Simulation summary

Formula  Symmetry  System  Functional  Remark  Surface energy γ [J m⁻²]
CdZnS2  I-42d  (110) surface  r2SCAN+rVV10  -  0.6
W26C27(10-10) slab  P-6m2, #187  -  r²SCAN  -  3.4
CsNO3(01-15) slab  R3m, #160  -  r²SCAN  -  0.1
WSr3N4(110) slab  Pmn21, #31  -  r²SCAN  -  0.7
C3AsN3F8(001) slab  C2/c, #15  -  r2SCAN+rVV10  -  0.1
IrBaO2(010) slab  Cmcm, #63  -  r²SCAN  -  0.7
YSc7V7O32N(100) slab  Fmm2, #42  -  r²SCAN  -  0.6
CO4SF2(201) slab  P-421m, #113  -  r2SCAN+rVV10  -  0.1
SnLa2O(132) slab  Cmcm, #63  -  r²SCAN  -  0.8
Al20Zn7Mo9(023) slab  C2/m, #12  -  r²SCAN  -  1.8
beta-Bi2O3(101) slab  -  -  r²SCAN  -  0.4
Ba3GeO  Pnma  (100) surface  r2SCAN+rVV10  -  0.6
InPt4Hf4Sb3(110) slab  P-43m, #215  -  r²SCAN  -  1.1
VNiKS4(001) slab  P42/mnm, #136  nonmagnetic calculation  r2SCAN+rVV10  may be polar  0.5
RuTiLa2O6(110) slab  P21/c, #14  -  r²SCAN  -  1.6
Ga4IrRa(001) slab  Pmma, #51  -  r²SCAN  -  0.6
MoAuN2(0001) slab  P63/mmc, #194  -  GGA-PBEsol  -  1.8
Ti10Ge5N18  Cm  (001) surface  r²SCAN  -  0.0
GaCuCOCl4(01-1) slab  P-1, #2  -  r2SCAN+rVV10  perhaps lowered by a distortion  0.1
Be3TaN3  P63/mmc  (10-10) surface  r²SCAN  -  2.2
Cu6As(10-10) slab  P63/m, #176  -  r²SCAN  -  1.0
Y2ThNi2  C2/m  (20-3) surface  r²SCAN  -  1.0
Li2Mo3Te4  P-1  (100) surface  r2SCAN+rVV10  -  0.4
NiLu(001) slab  Pnma, #62  nonmagnetic calculation  r²SCAN  -  1.5
Al2Ni3Sb2(0001) slab  R-3m, #166  nonmagnetic calculation  GGA-PBEsol  -  0.2
WLi6N4(001) slab  P42/nmc, #137  -  r²SCAN  -  1.1
Tb2CaS4(213) slab  I-42d, #122  -  r²SCAN  perhaps lowered by a distortion  0.8
Mg4As2Te  Fd-3m  (211) surface  r2SCAN+rVV10  -  0.8
CaLaScHfO6  Pc  (010) surface  r²SCAN  -  1.3
Al7CuZr4(10-1) slab  P2/m, #10  -  r²SCAN  -  1.8
VDyO4(100) slab  I41/amd, #141  -  r²SCAN  -  0.7
AlCuPt4(001) slab  Cmmm, #65  -  GGA-PBEsol  -  2.2